PET-OMAD-S (machine-learned potential) run on Mo4GaC2As in P-6m2, no. 187 (remark: without LO-TO splitting) finished: highest-frequency Γ mode without LO–TO splitting = 616 cm-1
HSE06 hybrid DFT run on Rb2KPdCl6 in I4/m, no. 87 finished: calculated bandgap = 0.0 eV